Simulation summary

α-cristobalite SiO₂(101) slab with single (Q3) silanols at a coverage of 4.9 nm⁻², O atom (in C13H17HfO; bonded to C and Hf; accepting 2 H bonds from O) of the adsorbed product of the step O-H* + Hf(MeCp)2Me(OMe) → O-Hf(MeCp)2(OMe)* + CH4, coverage 0.61 × 10¹⁴ cm⁻²
functional: r2SCAN ΔSCF on r2SCAN+rVV10 geometries
remark: its lab check passed, but had no case like this; the product may have lower forms
binding energy Eb of the oxygen 1s level with respect to the vacuum level of the surface without adsorbates (calibrated to one measured line): 537.10 eV
binding energy offset of the oxygen 1s photoemission peak from the substrate's own peak: -0.87 eV
initial-state component of the O 1s binding energy shift with respect to the substrate line: -0.15 eV
final-state relaxation term in BE(O 1s) − BE(substrate O 1s): -0.72 eV

hydroxyl-covered (0001) face of alpha-Al₂O₃ bearing 15.3 bridged OH groups per square nanometre, O atom (in C2H6AlO3; bonded to 2 O) of the adsorbed product of the step O-AlMe2* + O3 → O-AlMe(CH2-OOOH)* (earlier: AlMe3 monomer binds at O-H and loses Me as CH4), coverage 0.73 × 10¹⁴ cm⁻²
functional: HSE06 ΔSCF on r2SCAN+rVV10 geometries
remark: its lab check passed, but had no case like this; the product may have lower forms; less sure, as electrons probably drifted into a level that the hole pulls down
binding energy Eb of the oxygen 1s level with respect to the vacuum level of the surface without adsorbates (calibrated to one measured line): 538.66 eV
binding energy offset of the oxygen 1s photoemission peak from the substrate's own peak: 4.51 eV